Calculated properties

PBE0-D3(BJ)//ωB97X-D3(BJ) predicts that the Cl⁻ + PFCl⁺ ion-pair channel of gas-phase PFCl2 under electron impact (remark: not checked against measurements) has a thermochemical threshold at 0 K of 8.75 eV.
BEEF-vdW on rescaled rev-vdW-DF2 geometries gives one carbon atom incorporated in gamma-phase TiAl at the aluminum lattice site 2.7 Å below the (110) surface terminated by aluminum ((hkl) based on the 4-atom cell, C displaced from the site after relaxation) (remark: the same calculation in rev-vdW-DF2 missed its lab check on pure metals; metastable, as a structure with a displaced host atom lies over 1 eV lower) a substitution energy E_subst with CH4 gas minus 2 H2 as the C source and solid Al as the Al sink of 3.16 eV and a segregation energy E_seg with respect to the same type of site at a depth of 5.5 Å (negative if this site is favoured) of -0.18 eV.
hybrid DFT (HSE06) gives an H atom at an interstitial site inside a suspended 2H-MoTe2 monolayer a largest stable q (signed) of 1 e and a stable charge state, min. of -1 e.
CCSD(T)//ωB97X-D3(BJ) gives the gas-phase oxidative-addition pathway from MoBr4 + H2 to MoH2Br4 (remark: the same calculation in ωB97M-V missed its lab check on activation energies; part of the path wasn't followed, so the barrier may be higher; its basis overbinds saddles with such heavy atoms, so the barrier is probably too low) an enthalpy change from the separated reactants to the singlet activated complex at 298 K of 160.0 kJ mol⁻¹.
DFT (r2SCAN) predicts that an O atom (neighbours Zn at 2.00 Å (which has 4 O), In at 2.10 Å (5 O), In at 2.11 Å (6 O), Zn at 2.13 Å (4 O); 2.59 Å from the defect) at an O vacancy (charge 0; the missing O was bonded to 2 In and 2 Zn; nearest metals In at 1.4 Å, Zn at 2.2 Å, Zn at 2.6 Å, Zn at 2.6 Å and In at 2.7 Å) in amorphous In-Ga-Zn oxide (In:Ga:Zn = 5:1:6) (remark: such values missed their lab check; a learned potential made the glass) has a ¹⁷O NMR quadrupolar coupling parameter C_Q of 1.80 MHz and a quadrupole asymmetry parameter η of 0.43.
PBE0-D3(BJ)//ωB97X-D3(BJ) gives the gas-phase dissociation Ga(NMe2)3 → Ga(NMe2)2 + NMe2 (remark: not checked against measurements) a BDE at 0 K of 3.00 eV.
LAK on r²SCAN geometries gives Fd-3m Ge_(1−x)Sn_x with x = 0.781% (3.4×10²⁰ substitutional Sn atoms per cm³) (neutral dopants in a periodic supercell, undoped r2SCAN lattice parameters, without SOC, CBM taken at L) (remark: not checked against measurements) an energy shift of the top of the valence band on doping, with the cores of the host atoms lined up of 0.012 eV, a retained spectral weight at the valence band maximum (VBM) of 99 %, a Sn character of the VBM of 1.4 %, a host-core-aligned shift of the conduction band minimum (CBM) with doping of 0.008 eV, a retained spectral weight at the conduction band minimum (CBM) of 99 % and a projection of the CBM state onto Sn of 0.3 %.
r²SCAN on r²SCAN+rVV10 geometries predicts that a surface W atom (bonded to 10 W, and to S and F of the adsorbate; level with the adsorbate-free surface's top heavy atom) beside reacted SF6 (split into FS (on W) and 5 × F (on W)) on bare W(110) surface (θ = 0.88 nm⁻²) (remark: other products may be lower) has a ground-state Bader charge of W of 0.34 e and a net Bader charge of the core-ionized tungsten atom, core-hole charge included of -0.20 e.
HSE06 + Boltzmann transport with a constant mean free path predicts that YRh3Si2 (#191) (structure optimized with r2SCAN) (remark: the same calculation in r2SCAN missed its lab check; so anisotropic that a polycrystal's value can lie far from the mean) has a Hall carrier density at 295 K from the absolute value of the average Hall coefficient of 1.65 ×10²² cm⁻³ and a Hall mobility μ_H at 295 K per nanometer of mean free path of 2.32 cm² V⁻¹ s⁻¹.
r²SCAN + Boltzmann transport with a constant mean free path predicts that Ta3Be2 (#127) (structure optimized with r2SCAN) (remark: this method missed its lab check) has a Hall carrier density at 295 K from the absolute value of the average Hall coefficient of 4.18 ×10²² cm⁻³ and a Hall mobility μ_H at 295 K per nanometer of mean free path of 1.57 cm² V⁻¹ s⁻¹.
PBE0-D3(BJ)//ωB97X-D3(BJ) gives the gas-phase dissociation GaCl2(NEt2) → GaCl2 + NEt2 (remark: not checked against measurements) a BDE at 0 K of 2.98 eV.
transition-state theory on rev-vdW-DF2//r²SCAN+rVV10 gives the reaction Et2S2 → C2H5S* + C2H5S* (Et2S2 = diethyl disulfide) on pristine Ru(0001) (1.01 nm² supercell, gas pressure 10 Pa) (remark: this method missed its lab check on sticking probabilities; an upper limit; no saddle was found) a log10(net TOF / s⁻¹) at 150 °C, without competing reactions of 4.4, a log10(net TOF / s⁻¹) at 250 °C, without competing reactions of 4.3, a log10(net TOF / s⁻¹) at 350 °C, without competing reactions of 4.3 and a log10(net TOF / s⁻¹) at 450 °C, without competing reactions of 4.2.